Calculated properties

Task: estimate the rev-vdW-DF2 result for the band of the O-H stretch of OH bonded to Ga (one mode per cell) at the reacting site before the step O-Si(SiCl3)Cl2* + H2O → O-Si(SiCl3)Cl(OH)* + HCl (earlier: Si2Cl6 binds at O-H and loses Cl as HCl; SiCl3 = trichlorosilyl) on amorphous InGaZnO₄ slab bearing 6.9 OH per square nanometer of surface (lateral cell size 1.2 nm²) (remark: not checked against measurements; one small patch, and a learned potential made the glass).
Answer: IR intensity per cell from the dynamic dipole normal to the surface 3.0 km/mol

Task: estimate the r2SCAN+rVV10 result for the band of the symmetric Si-O stretch of O bonded to two Si (mixed with the symmetric Si-C stretch of CH3 bonded to Si; motion of the slab's own bonds; one mode per cell) at the reacting site after the step O-H* + SiMe2(NMe2)2 → O-SiMe2(NMe2)* + HNMe2 on α-cristobalite SiO₂(101) with a single-silanol density of 4.9 nm⁻² (lateral cell size 1.6 nm²) (remark: not checked against measurements; the product may have lower forms; less sure, as it couples to atoms that were held).
Answer: IR intensity per cell from the dynamic dipole normal to the surface 0.0 km/mol

Task: estimate the rev-vdW-DF2 result for the band of the bend of GeH bonded to two Ge and Si (2 modes per cell) at the reacting site after the step Si-H* + Hf(NMe2)4 → Si-Hf(NMe2)3* + HNMe2 on H-passivated Si₀.₅Ge₀.₅(100)-2×1 surface with one H atom per dimer atom (lateral cell size 1.2 nm²) (remark: not checked against measurements; one random arrangement of the alloy; the product may have lower forms).
Answer: IR intensity per cell from the dynamic dipole normal to the surface 0.3 km/mol

Q: What does rev-vdW-DF2 give for the band of the rock of CH2 bonded to C and N (mixed with the rock of CH3 bonded to C; the lower in wavenumber of 2 such; 2 modes per cell) at the reacting site after the step Ge-H* + Hf(NEtMe)4 → Ge-Hf(NEtMe)3* + HNEtMe on 2×1-reconstructed (100) face of germanium with one hydrogen atom chemisorbed on every dimer atom (lateral cell size 1.3 nm²) (remark: not checked against measurements; the product may have lower forms)?
A: The IR intensity per cell from the dynamic dipole normal to the surface is 0.4 km/mol.